DFT results

Task: estimate the ωB97X-D3(BJ) result for gaseous V(NEtMe)3 (name: tris(ethylmethylamido)vanadium).
Answer: Hirshfeld charge q(V) 0.38 e, least positive Hirshfeld charge on one ethylmethylamido ligand -0.14 e, most positive Hirshfeld charge on one ethylmethylamido ligand -0.11 e, Hirshfeld spin density on V 1.94, lowest Hirshfeld spin population on one ethylmethylamido ligand -0.01 and highest Hirshfeld spin population on one ethylmethylamido ligand 0.04

Task: estimate the r²SCAN with semicore states result for an In atom (bonded to 5 O at 2.05 to 2.31 Å) in amorphous oxide with a metal composition of In:Ga:Zn = 3:1:2 (melt-quench model no. 5, without defects) (remark: such values missed their lab check, which had only other elements; a learned potential made the glass).
Answer: C_Q(¹¹⁵In) -302 MHz

Q: What does transition-state theory on optB88-vdW//r²SCAN+rVV10 give for tricarbonyl(trimethylenemethane)ruthenium adsorbed on a full inhibitor layer of butylphosphonic acid (bound by BuPO3H2 → PC4H10O3* + H*; 3.8 per nm²), less one molecule per cell, on clean TiSi<sub>2</sub>(001) with the C54 structure (1.57 nm² periodic slab model) (remark: not checked against measurements; the slab has a lower form; with estimated vibrations)?
A: The Arrhenius activation energy for molecular desorption (250 °C) is 0.79 eV, the 150 °C rate constant for desorption as the intact molecule, as log10(k/s⁻¹) is 8.1, the 250 °C rate constant for desorption as the intact molecule, as log10(k/s⁻¹) is 9.9 and the 350 °C rate constant for desorption as the intact molecule, as log10(k/s⁻¹) is 11.1.

Q: What does optB88-vdW//rev-vdW-DF2 give for Mo(C6H6) adsorbed on Mo(110) precovered with 10.7 O per nm² (1.12 nm² cell) (remark: the same calculation in rev-vdW-DF2 missed its lab check on clean surfaces; the layer has a lower arrangement that the search missed; it binds differently on the clean surface)?
A: The adsorption energy relative to that on the clean surface (positive = destabilized) is 0.47 eV.